DFT results

adsorbed CF4 on alpha-cristobalite SiO2(101), 4.9 single SiOH/nm², coverage 0.61 per nm², intact
functional: rev-vdW-DF2//r²SCAN+rVV10
remark: the same calculation in r2SCAN+rVV10 missed its lab check
electronic adsorption energy ΔE_ads, exothermic negative: -0.17 eV

otherwise clean Si(001)-2×1, with its top layer of Ge, reaction GaCH3* → Ga* + CH3* (decomposition of an adsorbed fragment; the group's CH3 moves to a surface Ge atom that is two bonds from its site) bridging the two atoms of one dimer (Ge and Ge), 2.36 nm² cell
functional: r²SCAN+rVV10
remark: the surface rearranged as it relaxed
C-Ge bond length of the newly formed bond in the product: 1.97 Å

reaction of adsorbed CH with adsorbed O to form adsorbed OH and adsorbed C on Pt(111)
functional: RPBE//rev-vdW-DF2
remark: not checked against measurements
ΔE of reaction with adsorbates at infinite separation: 0.51 eV

single water molecule incorporated molecularly or as two hydroxyl groups in amorphous indium gallium zinc oxide (In:Ga:Zn = 2:3:1), charge 0, as two hydroxyls, with O bonded to Ga at 1.93 Å, In at 2.21 Å, and O bonded to Zn at 2.04 Å, In at 2.19 Å
functional: r²SCAN
remark: a learned potential made the glass
highest harmonic frequency from a partial Hessian of the defect atoms only: 3771 cm-1
average Bader charge of those O atoms: -1.25 e

glassy InGaZnO4, Ga atom (bonded to 5 O; to 4 O without the defect; 2.53 Å from the defect) (the lower in coupling of 2 such) at interstitial H (charge -1; as a hydroxyl; nearest metals Ga at 2.5 Å, Ga at 2.5 Å, Ga at 2.8 Å, Ga at 2.9 Å and In at 3.0 Å)
functional: r²SCAN
remark: such values missed their lab check; a learned potential made the glass; metals trap two of the electrons, and in HSE06 such forms are almost never as stable as charge +1; includes a lasting rearrangement of the glass
nuclear quadrupole coupling constant C_Q of ⁷¹Ga: 11.5 MHz
quadrupole asymmetry parameter η: 0.71

EtCOOH adsorbed on amorphous HfO2 with 6.7 OH per nm², coverage 0.84 per nm², intact
functional: rev-vdW-DF2//r²SCAN+rVV10
remark: not checked against measurements; one small patch, and a learned potential made the glass
electronic adsorption energy ΔE_ads, exothermic negative: -1.26 eV

Ti2CN (space group I41/amd), interstitial Al, an ordered alloy
functional: r²SCAN
remark: not checked against measurements
solution energy of Al relative to bulk Al: 7.52 eV

Ba(OH)(g) + e⁻ → Ba(g) + OH⁻(g)
functional: CCSD(T)//ωB97X-D3(BJ)
remark: not checked against measurements
thermodynamic threshold energy at 0 K: 2.66 eV

amorphous Ga-Zn oxide (Ga:Zn = 1:1), O atom (bonded to 2 Ga and 1 Zn; 2.81 Å from the defect) at an O vacancy holding one H (charge +1; as H on metal; the missing O was bonded to 2 Ga and 2 Zn; nearest metals Zn at 1.6 Å, Zn at 1.9 Å, Ga at 3.1 Å, Zn at 3.1 Å and Ga at 3.2 Å)
functional: r²SCAN
remark: not checked against measurements; a learned potential made the glass; includes a lasting rearrangement of the glass; without the cell's charged background, about 0.2 eV higher per unit of positive charge; with the core hole its sign may differ
initial-state O 1s core-level binding energy shift relative to the O average in the defect-free film: 0.20 eV
ΔE_B(O 1s, initial state) with respect to the same site in the defect-free cell: 0.25 eV

elementary step CH3CH2CH2CH2* + * → CH3CH2CH2CH* + H* on RuAl(100) with Al termination
functional: rev-vdW-DF2
remark: this method missed its lab check
activation energy from the adsorbed reactant: 1.85 eV

the gas-phase ion-pair formation e⁻ + SnH2(OH2) → SnH2⁻ + H2O⁺ + e⁻
functional: B2GP-PLYP-D3(BJ)//ωB97X-D3(BJ)
remark: not checked against measurements
thermodynamic threshold energy at 0 K: 11.83 eV

monoclinic zirconium(IV) oxide (space group P21/c, No. 14), Ge(Zr)-F(i) pair, charge -3
functional: r²SCAN
Zr Bader charge (one atom, 2.9 Å from the defect center): 2.68 e
average Bader charge of 2 O atoms 3.2 Å from the defect center: -1.29 e
average Bader charge of 2 O atoms 3.6 Å from the defect center: -1.34 e
average Bader charge of 2 O atoms 3.8 Å from the defect center: -1.31 e
average Bader charge of 2 Zr atoms 3.9 Å from the defect center: 2.66 e
O Bader charge (one atom, 4.1 Å from the defect center): -1.30 e

α-gallium mononitride, Fe(Ga)-Si(Ga) pair, charge +1, C1 symmetry, local vibrational mode: the highest of 7, mainly a stretch of N-Si
functional: r²SCAN
remark: may lie within the host's longitudinal optical band
fraction of the mode's kinetic energy on one N atom 1.77 Å from the defect Si atom: 0.60
fractional contribution of the defect's silicon atom to the kinetic energy of the mode: 0.22
angle between the c axis and the displacement of the defect Si atom: 77 degrees

amorphous In-Ga-Zn oxide (In:Ga:Zn = 1:3:2), Ga atom (bonded to 5 O at 1.86 to 2.23 Å), defect-free, quenched sample 5
functional: HSE06 on r²SCAN geometries
remark: such values missed their lab check; a learned potential made the glass
nuclear quadrupole coupling constant C_Q of ⁷¹Ga: -14.8 MHz

amorphous Si3N4 with surface densities of 4.3 NH2 and 4.3 NH per nm², butylamine adsorbed, 1.16 nm² cell, gas at 10 Pa
functional: transition-state theory on optB88-vdW//r²SCAN+rVV10
remark: not checked against measurements; one patch of a glass that a learned potential made; the slab has a lower form
log10 θ_eq of the intact molecule at 250 °C, neglecting reactions: -6.2

gaseous MoMe⁻, quintet, anion of: methylmolybdenum
functional: r²SCAN-D4//ωB97X-D3(BJ)
relative electronic energy of the septet state (quintet = 0): 0.16 eV